PBEsol predicts that the band of the rock of CH3 bonded to Si (mixed with the antisymmetric Si-C stretch of CH3 bonded to Si; the 2nd highest in wavenumber of 3 such; 2 modes per cell) at the reacting site before the step O-SiMe3* + AlMe2(OiPr) → O-AlMe(OiPr)* + SiMe4 (earlier: SiMe3(NMe2) binds at O-H and loses NMe2 as HNMe2) on alpha-cristobalite SiO₂ (101) surface carrying 4.9 × 10¹⁴ single silanols/cm² (1.6 nm² cell) (remark: not checked against measurements; rough, from few k-points) has an absolute IR intensity A per cell (E ∥ surface, both directions summed) of 90 km/mol.